Compound, System, Functional, Remark, Result
amorphous SiO2 with 4.1 Si-CH3 per nm², "C atom (in C2H6Ga; bonded to 3 H and Ga; one of 2 alike) of reacted GaMe3 (split into C2H6Ga (on O) and CH3 (on Si)), coverage 0.69 per nm²", r²SCAN+rVV10, "one small patch, and a learned potential made the glass; other products may be lower", C–H bond length 1.09 angstrom; C–Ga bond length 1.94 angstrom; height h above the top non-H atom of the adsorbate-free slab 1.6 angstrom
hydroxyl-covered monoclinic HfO₂(-111) with OH densities of 2.3 nm⁻² (terminal) and 2.3 nm⁻² (bridging), "C atom (bonded to 2 H, C and Ru, and to Hf of the surface) of intact adsorbed (2,4-dimethylpentadienyl)(ethylcyclopentadienyl)ruthenium, coverage 0.76 per nm²", r²SCAN+rVV10, -, C–H bond length 1.08 angstrom; length of the C–C bond 1.43 angstrom; C–Ru bond length 2.15 angstrom; interatomic distance of the C-Hf bond (adsorbate to substrate) 2.84 angstrom; height h above the top non-H atom of the adsorbate-free slab 1.0 angstrom